Crystal & Symmetry & Functional & Average Bader volume per K atom [Å^3] & Average Bader volume per Eu atom [Å^3] & Average Bader volume per V atom [Å^3] & Average Bader volume per Se atom [Å^3] \\
\hline
KEuVSe4 & P2_1/m, no. 11 & r²SCAN+rVV10 & 21.5 & 20.2 & 10.6 & 36.2 \\